DFT results

Crystal & Symmetry & System & Functional & Result \\
\hline
RuAl$_{5}$ & I4/mcm & Pd-for-Ru substitution, 1-in-8 replacement & r2SCAN+D3(BJ)-ATM & substitutional energy -0.17 eV \\
Heusler YPd$_{2}$Sn (110) surface & - & thickness t = 7.1 Å & r2SCAN+SOC & density of states within about 0.2 eV of the Fermi energy 0.384 states/eV per atom \\